- HfSnS4 (P-4m2, No. 115): PBE formation energy from the elements -0.7 eV per atom
- KAu4In6 (P-6m2, No. 187): PBEsol formation energy from the elements -0.3 eV per atom
- KCaCrF6 (P321, No. 150): PBE+U formation energy from the elements -3.5 eV per atom
- ScInNb2O8 (P2): MACE-MPA-0 (machine-learned potential) formation energy from the elements -2.8 eV per atom
- CdSnO2 (P4mm): LDA (remark: doubtful: it includes the strain energy of another functional's geometry) formation energy from the elements -1.2 eV per atom
- MgSn3O4 (P4mm, No. 99): PBE+rVV10L (remark: doubtful: it includes the strain energy of another functional's geometry) formation energy from the elements -1.6 eV per atom
- LiAlSi (P4/nmm, No. 129): r2SCAN formation energy from the elements -0.2 eV per atom
- PbSi3C2Ge2 (Cmm2, No. 35): PBE formation energy from the elements 0.4 eV per atom
- TiFeCl6 (R3, No. 146): r2SCAN+rVV10 formation energy from the elements -1.6 eV per atom
- Ga4Te2SeS (P3m1, No. 156): PBEsol+D3(BJ) formation energy from the elements -0.4 eV per atom
- MgSc2N2F2 (F-43m): r2SCAN formation energy from the elements -2.5 eV per atom
- InBi2Ga3N6 (P31m, No. 157): PET-OMat-S (machine-learned potential) formation energy from the elements 0.2 eV per atom
- Na4Ti3Cr2O12 (P1): PBE+U formation energy from the elements -2.7 eV per atom
- Sn2Sb2Se5 (Cm, No. 8): PET-OMat-S (machine-learned potential) formation energy from the elements -0.3 eV per atom; vs experiment: Sn2Sb2Se5 (phase not stated): formation enthalpy = -338.6 kJ/mol (298 K, EMF)
- SnGe3 (P3m1, No. 156): LDA formation energy from the elements 0.1 eV per atom
- Ca2HgSb (Fm-3m, No. 225): PET-OMat-S (machine-learned potential) formation energy from the elements -0.7 eV per atom
- Hf2Zr2C3As (R-3m): PBEsol formation energy from the elements -1.0 eV per atom
- Sn3SiO8 (R-3, No. 148): PBE formation energy from the elements -1.7 eV per atom
- Cs5RbCl6 (P2/m, No. 10): PET-MAD-S 1.6 (machine-learned potential) formation energy from the elements -2.3 eV per atom
- Ge3C (Pmn21, No. 31): PBEsol formation energy from the elements 0.4 eV per atom
- Sn2SbTaO6 (Amm2, No. 38): rev-vdW-DF2 formation energy from the elements -1.9 eV per atom
- TaNbAs2 (R-3m, No. 166): PET-OMAD-S (machine-learned potential) formation energy from the elements -0.2 eV per atom
- L10 platinum manganese: LDA (remark: doubtful: it includes the strain energy of another functional's geometry) formation energy from the elements -0.1 eV per atom
- SnS2 (tin disulfide), atomically thin sheet: PBEsol formation energy from the elements -0.4 eV per atom
- SnBi2Se4 (I-4m2, No. 119): r2SCAN (remark: doubtful: it includes the strain energy of another functional's geometry) formation energy from the elements -0.3 eV per atom
- Si3Sb4 (P63/m, No. 176): PET-OMAD-S (machine-learned potential) formation energy from the elements 0.4 eV per atom
- monoclinic Nb6C5: LDA formation energy from the elements -0.7 eV per atom
- W2In2PC (Amm2, No. 38): MACE-MPA-0 (machine-learned potential) formation energy from the elements 0.2 eV per atom
- NiPd (P-3m1): LAK formation energy from the elements 0.1 eV per atom
- YSc2Ga2N5 (R-3m, No. 166): PBEsol formation energy from the elements -1.2 eV per atom
- CdHgTe2 (P3m1, No. 156): PBEsol formation energy from the elements -0.3 eV per atom
- BiScO3 (bismuth scandate) (P4mm, No. 99): LDA (remark: doubtful: it includes the strain energy of another functional's geometry) formation energy from the elements -2.6 eV per atom